DFT-r2SCAN predicts that Sc2In2S (space group R-3m) has a mean atomic volume of 23 A^3/atom.